Simulation summary

Formula & Symmetry & System & Method & Density of electronic states g(E) within roughly 0.2 eV on either side of the Fermi level [states/eV per atom] \\
\hline
Al$_2$CuCo & Cmme, no. 67 & biaxially strained by +3% in the (001) plane, cell otherwise fixed & DFT (PBE) & 0.138 \\